First-principles data

clean Si(001)-(2×1) surface, band of the Si-H stretch of SiH bonded to three Si (one mode per cell) at the reacting site after the step SnH4(g) → SnH3* + H* (at neighbouring atoms of two dimers in one row (bare Si and bare Ge)), A$_{cell}$ = 2.4 nm² by PBEsol (remark: not checked against measurements; the product may have lower forms; rough, from few k-points) => in-plane infrared intensity I$_x$ + I$_y$ per cell 18 km/mol
a-SiO$_2$ (4.1 OH/nm²), band of the bend of OH bonded to Si (the 2nd highest in wavenumber of 3 such; one mode per cell) at the reacting site before the step O-H* + SiMe3(OMe) → O-SiMe2(OMe)* + CH4, A$_{cell}$ = 1.5 nm² by PBEsol (remark: not checked against measurements; one small patch, and a learned potential made the glass; rough, from few k-points) => in-plane infrared intensity I$_x$ + I$_y$ per cell 24 km/mol
amorphous Si$_3$N$_4$ surface carrying 4.3 × 10¹⁴ NH$_2$/cm² and 4.3 × 10¹⁴ NH/cm², band of the scissor of NH2 bonded to Si (4 modes per cell) at the reacting site after the step N-H* + SiMe3(NMe2) → N-SiMe3* + HNMe2, A$_{cell}$ = 1.2 nm² by PBEsol (remark: not checked against measurements; one small patch, and a learned potential made the glass; the product may have lower forms) => IR intensity per cell with the field normal to the surface 62 km/mol
Ru(0001) with no preadsorbed species, band of the antisymmetric stretch of H bonded to Ru and Si (mixed with the symmetric stretch of H bonded to Ru and Si; 2 modes per cell) at the reacting site before the step SiH2Cl* → SiH2* + Cl* (earlier: SiH2Cl2 dissociates at its bond to Cl), A$_{cell}$ = 1.0 nm² by r²SCAN+rVV10 (remark: not checked against measurements; two H had left the Si atom beforehand, which the equation doesn't show) => IR intensity per cell with the field normal to the surface 0.1 km/mol